[r2SCAN with HSE06 band edges] Cs₅BiMo₄O₁₆ [C2/c, No. 15], hydrogen interstitial defect: E_ZPL (hole capture, initial charge 0) = 3.07 eV, reorganisation energy λ for hole capture by a centre of charge 0 = 1.26 eV, mean phonon energy Eph for capture of a hole by the 0 charge state = 72 meV, classical activation barrier to radiationless hole capture at a centre of charge 0 = 0.65 eV, Eem (radiative h⁺ capture, initial charge 0) = 1.81 eV, photoluminescence linewidth at room temperature for recombination of a valence-band hole with the defect in charge state 0 = 0.75 eV
[r2SCAN+rVV10 with HSE06 band edges] Ge2TeSe [R3m], As on Ge's site, site 3a at 0 0 0.17, in the growth that favours it most: defect formation energy E^f for a mid-gap Fermi level = 0.15 eV
[r2SCAN with HSE06 band edges] PbSb2O6-type calcium metaantimonate, iron substituting for antimony (remark: further charges may be stable): number of unpaired spins in charge state +1 = 4, number of unpaired spins in charge state 0 = 3, number of unpaired spins in charge state -2 = 5
[r2SCAN+rVV10 with HSE06 band edges] CuSbS₃ [R-3, No. 148], silicon substituting for antimony (remark: further charges may be stable): ε(−1/+1) − Ev = 0.15 eV, Ec − ε(−1/+1) = 0.72 eV